Calculated properties

When C3Ca2 (space group No. 220) is calculated with r²SCAN, the density ρ is 2.55 g/cm3, the energy relative to competing phases is 146 meV/atom, the atomization energy per atom is 5.54 eV/atom and the density of states at the Fermi level is 0.28 per eV per atom.